First-principles data

Within r²SCAN+rVV10, the short-circuited W(110)/Pca2_1-Hf0.5Zr0.5O2(001)/W(110) heterostructure (8 cation planes thick, ordered alloy, bcc W strained to fit the film, abrupt single-domain model, polarization counted from cubic fluorite, with W in place of all the outermost cations and 1 O added for each outermost cation at its top interface, polarized away from the top interface, at the interface that the polarization points away from) (remark: not checked against measurements; the film became distorted at an interface; the film reconstructed here) is found to have an areal density of contacts between oxygen in the film and tungsten in the electrode of 24.0 per nm², a shortest distance from a film oxygen atom to an electrode tungsten atom of 1.98 angstrom, an average O–W contact length (O in the film, W in the electrode) of 2.14 angstrom, a surface density of atomic contacts between the film's tungsten and the electrode's tungsten of 27.8 per nm², a shortest contact length between film W and electrode W atoms of 2.75 angstrom and an average W(film)–W(electrode) contact distance of 3.37 angstrom.